Computed values

With r²SCAN, we obtain for Ba2ZnGe2 [C2/m] a reflectance (450 nm) of 51 %, a reflectance (550 nm) of 51 %, a reflectance (633 nm) of 50 % and a reflectance (650 nm) of 50 %.
Calculations on Mn2Au5 [C2/m] with r²SCAN yield a reflectance (450 nm) of 58 %, a reflectance (550 nm) of 60 %, a reflectance (633 nm) of 64 % and a reflectance (650 nm) of 64 %.
Calculations on the Ba-La-Ni compound BaLa₂Ni [R3m] with r²SCAN yield a reflectance (450 nm) of 48 %, a reflectance (550 nm) of 53 %, a reflectance (633 nm) of 57 % and a reflectance (650 nm) of 57 %.
Calculations on Zr₂VPdN (zirconium vanadium palladium nitride) [P4/mmm] with r²SCAN yield a reflectance (450 nm) of 50 %, a reflectance (550 nm) of 52 %, a reflectance (633 nm) of 51 % and a reflectance (650 nm) of 51 %.
With r²SCAN, we obtain for the Sr-Rh-Ir-Sn compound SrRhIrSn₂ [P4/nmm] a reflectance (450 nm) of 50 %, a reflectance (550 nm) of 54 %, a reflectance (633 nm) of 59 % and a reflectance (650 nm) of 61 %.
Calculations on LaCuSi (lanthanum copper silicide) [Immm] with r²SCAN yield a reflectance (450 nm) of 43 %, a reflectance (550 nm) of 47 %, a reflectance (633 nm) of 43 % and a reflectance (650 nm) of 43 %.
Calculations on the Sc-Ta-Fe compound ScTaFe₂ [Fm3̄m] with r²SCAN yield a reflectance (450 nm) of 53 %, a reflectance (550 nm) of 51 %, a reflectance (633 nm) of 52 % and a reflectance (650 nm) of 52 %.
Calculations on the Ti-Cu-Bi compound TiCuBi [Pmma] with r2SCAN+rVV10 yield a reflectance (450 nm) of 52 %, a reflectance (550 nm) of 50 %, a reflectance (633 nm) of 52 % and a reflectance (650 nm) of 53 %.
Calculations on the Mo-Rh-Ir compound Mo₂Rh₃Ir₃ [Amm2] with r²SCAN yield a reflectance (450 nm) of 67 %, a reflectance (550 nm) of 65 %, a reflectance (633 nm) of 64 % and a reflectance (650 nm) of 64 %.
Calculations on KThCu₂P₂ (potassium thorium copper phosphide) [P3̄m1] with r²SCAN yield a reflectance (450 nm) of 34 %, a reflectance (550 nm) of 33 %, a reflectance (633 nm) of 34 % and a reflectance (650 nm) of 38 %.
Calculations on the Sr-In compound SrIn₆ [P4/nbm] with r²SCAN yield a reflectance (450 nm) of 71 %, a reflectance (550 nm) of 70 %, a reflectance (633 nm) of 69 % and a reflectance (650 nm) of 69 %.
Calculations on Ca₂Pt₆GeP [Pmmn] with r²SCAN yield a reflectance (450 nm) of 53 %, a reflectance (550 nm) of 52 %, a reflectance (633 nm) of 49 % and a reflectance (650 nm) of 50 %.